Simulation summary

compound  symmetry  system  functional  remark  result
Be1 Pt2  I4/mcm  (100) surface plane  DFT-PBE  -  E_surf 1.67 J/m2
Si with 8×10¹⁵ cm⁻³ Ga at +0.35% strain  -  -  effective-mass theory with HSE06 parameters and dopant level, in ionisation statistics  -  temperature of free-carrier freeze-out 110 K
Ba2ZnP2  Ibam  -  DFT-HSE06  -  calculated min. direct gap 1.39 eV
La1 O6 Sb1 Ti1  P312  -  r²SCAN+rVV10  -  net spin moment 0.00 μB/atom
As1 V1 Zr1  I4/mmm  -  DFT-r2SCAN  -  ΔEf -0.98 eV/atom
K2BaPo2  P-3m1  (01-13) surface  r²SCAN+rVV10  -  E_surf 0.28 J/m2
ThNiZnGe2  I-4m2  -  DFT-r2SCAN  -  mass per unit volume 9.45 g/cc; cohesive energy per atom 4.52 eV/atom; DOS at EF 0.267 per eV per atom
MoS2 with 30% WS2, doped with 10^20.7 cm⁻³ Nb, grown at 1100 °C with anion share 0.75 and 10^−4 bar of hydrogen, annealed at 675 °C  -  -  HSE06 defect energies with mass action  hydrogen from H2 or its compound with the anion, whichever gives it the lower chemical potential  base-10 logarithm of the hole concentration per cm³ 20.70; supersaturation Δμ 0.0624 eV